Computed values

| Compound | Symmetry | System | Functional | Remark | Result |
|---|---|---|---|---|---|
| MnAl₂PbO₆ | R3 | - | LDA | not the ground state | highest spin moment of any atom 2.910 μ_B |
| B2 RhAl | Pm-3m | +1.5% biaxial strain in the (001) plane | MACE-MPA-0 (machine-learned potential) | - | strain energy per atom 6.144 meV per atom; avg. in-plane stress (+ = tension) 4.804 GPa |